Crystal & Symmetry & Case & Theory & Remark & Result \\
\hline
Ti4V & I4/m, tetragonal & - & PBEsol & - & heat of formation 0.08 eV per atom \\
TiZnMg2 & P4/mmm, tetragonal & - & HSE06 & - & heat of formation 0.08 eV per atom \\
tungsten tetraboride & Immm, orthorhombic & - & r2SCAN+rVV10 & - & N(E) within ~0.4 eV of EF 0.087 states/eV per atom \\
Ti6WIr5 & Cmmm & - & HSE06 & - & heat of formation -0.90 eV per atom \\
AuSF & C2/m, monoclinic & - & r2SCAN+D3(BJ) & - & volume 18.1 Å^3/atom \\
BiTeSe & C2/m, monoclinic & - & PBEsol & - & bulk modulus K 29 GPa \\
ordered Mg0.5Cd0.5At2 & I-4, tetragonal & superlattice with 1/1 periodicity & r2SCAN & - & reciprocal of the direction-averaged inverse hole effective mass 0.668 m₀ \\
AgAuO2 & P2_1/m, monoclinic & superlattice with 2/2 periodicity & rev-vdW-DF2 & - & volume 14.5 Å^3/atom \\
Hf2ZrSnS7Te & Cm, monoclinic & superlattice with 1/1 periodicity & LDA & - & N(E) within ~0.4 eV of EF 0.122 states/eV per atom \\
MnSeTe & - & atomically thin sheet, two monolayers in the same orientation, selenium above manganese & HSE06 & - & theoretical energy gap 0.00 eV \\
ordered In2Se0.5S0.5 & R3m, rhombohedral & superlattice with 1/1 periodicity & BEEF-vdW & doubtful: it includes the strain energy of another functional's geometry & heat of formation -0.31 eV per atom \\
InSH & Pm, monoclinic & - & HSE06+D3 & - & effective mass of electrons 0.32 m₀ \\